{"compound": "Cd₂YSi₂", "space_group": "I4/mmm", "method": "DFT (r2SCAN)", "resistivity times mean free path, ρλ (along c) [10⁻¹⁶ Ω m²]": 11.18}
{"compound": "Ca₂Ag", "space_group": "I4/mcm", "method": "DFT (r2SCAN)", "resistivity times mean free path, ρλ (along c) [10⁻¹⁶ Ω m²]": 13.88}
{"compound": "KPt₂P₂", "space_group": "I4/mmm", "method": "DFT (r2SCAN)", "resistivity times mean free path, ρλ (along c) [10⁻¹⁶ Ω m²]": 326.7}
{"compound": "Ti₄ZrRh", "space_group": "P4/mmm", "system": "fixed Hf₄ZrRh cell", "method": "DFT (PBEsol)", "remark": "doubtful", "resistivity times mean free path, ρλ (along c) [10⁻¹⁶ Ω m²]": 31.69}
{"compound": "PdB4", "space_group": "R-3m", "method": "DFT (PBEsol)", "resistivity times mean free path, ρλ (along c) [10⁻¹⁶ Ω m²]": 12.27}
{"compound": "YPtGe3", "space_group": "I4mm", "method": "DFT (PBEsol)", "resistivity times mean free path, ρλ (along c) [10⁻¹⁶ Ω m²]": 40.80}
{"compound": "La₃AlO", "space_group": "P4/mmm", "method": "DFT (r2SCAN)", "resistivity times mean free path, ρλ (along c) [10⁻¹⁶ Ω m²]": 19.72}
{"compound": "BaAu₃Ga", "space_group": "I4mm", "system": "fixed BaAu₃Si cell", "method": "DFT (r2SCAN)", "resistivity times mean free path, ρλ (along c) [10⁻¹⁶ Ω m²]": 21.93}
{"compound": "Ti₂In₂N", "space_group": "R-3m", "method": "DFT (r2SCAN)", "resistivity times mean free path, ρλ (along c) [10⁻¹⁶ Ω m²]": 19.47}
{"compound": "Zn₄Si", "space_group": "I4/m", "method": "DFT (PBEsol)", "resistivity times mean free path, ρλ (along c) [10⁻¹⁶ Ω m²]": 6.758}
{"compound": "LuGa₃Al₂", "space_group": "P-3m1", "method": "DFT (PBEsol)", "remark": "doubtful: two programs disagree under PBEsol", "resistivity times mean free path, ρλ (along c) [10⁻¹⁶ Ω m²]": 29.32}
{"compound": "GaAlNAs", "space_group": "P3m1", "system": "at 9 GPa", "method": "DFT (PBEsol)", "remark": "doubtful", "resistivity times mean free path, ρλ (along c) [10⁻¹⁶ Ω m²]": 74.40}
{"compound": "Ni2In-type Mg₂Sn", "space_group": "P6₃/mmc", "method": "DFT (PBEsol)", "resistivity times mean free path, ρλ (along c) [10⁻¹⁶ Ω m²]": 10.23}
{"compound": "ThSi2-type YSi2", "space_group": "I41/amd", "method": "DFT (PBEsol)", "resistivity times mean free path, ρλ (along c) [10⁻¹⁶ Ω m²]": 10.05}
{"compound": "ZrWGeSi₃", "space_group": "P4mm", "system": "fixed TaWGeSi₃ cell", "method": "DFT (r2SCAN)", "resistivity times mean free path, ρλ (along c) [10⁻¹⁶ Ω m²]": 22.03}
{"compound": "Mg5Ag", "space_group": "R32", "system": "on the lattice of Mg5In", "method": "DFT (r2SCAN)", "resistivity times mean free path, ρλ (along c) [10⁻¹⁶ Ω m²]": 12.11}
{"compound": "Ta5Pd", "space_group": "P4/mmm", "method": "DFT (r2SCAN)", "resistivity times mean free path, ρλ (along c) [10⁻¹⁶ Ω m²]": 15.04}
{"compound": "SrCa2LiN", "space_group": "P4/mmm", "system": "on the lattice of SrCa2AgN", "method": "DFT (PBEsol)", "resistivity times mean free path, ρλ (along c) [10⁻¹⁶ Ω m²]": 17.30}
{"compound": "Y₂NiMg", "space_group": "P4/mmm", "system": "fixed Y₂NiZn cell", "method": "DFT (PBEsol)", "resistivity times mean free path, ρλ (along c) [10⁻¹⁶ Ω m²]": 17.93}
{"compound": "LaScRu", "space_group": "P4/nmm", "method": "DFT (r2SCAN)", "resistivity times mean free path, ρλ (along c) [10⁻¹⁶ Ω m²]": 26.53}
{"compound": "MoRu₂", "space_group": "P6₃/mmc", "method": "DFT (r2SCAN)", "resistivity times mean free path, ρλ (along c) [10⁻¹⁶ Ω m²]": 7.121}
{"compound": "LiIr", "space_group": "P-6m2", "method": "AM05", "resistivity times mean free path, ρλ (along c) [10⁻¹⁶ Ω m²]": 893.7}
{"compound": "BaPd₂P₂", "space_group": "P4/mmm", "method": "DFT (r2SCAN)", "resistivity times mean free path, ρλ (along c) [10⁻¹⁶ Ω m²]": 37.11}
{"compound": "Pd2AuGaSn", "space_group": "P3m1", "method": "DFT (PBEsol)", "resistivity times mean free path, ρλ (along c) [10⁻¹⁶ Ω m²]": 19.64}